Calculated properties

Q: What does r2SCAN give for a $\mathrm{W_{Hf}}$ center in monoclinic HfO$_2$ (spin magnetic moments of 2 and 3 μB in charge states 0 and -1, respectively) (remark: the host also self-traps holes; such values missed their lab check)?
A: The luminescence band width at 0 K for capture of a hole by the defect with charge -1 is 0.49 eV.

Q: What does HSE06 give for the $\mathrm{v_{Si}}$–$\mathrm{Te_{Si}}$ complex in Si (spin magnetic moments of 1 and 2 μB in charge states +1 and 0, respectively) (remark: the spin is unsure; such values missed their lab check)?
A: The full width at half maximum of the emission band at 0 K for electron capture at charge +1 is 0.13 eV.